Calculated properties

crystal	space group	case	functional	VBM depth below vacuum [eV]
tetragonal scheelite BiVO4	I41/a	(001) surface, 8.7 Å film	PBEsol	7.1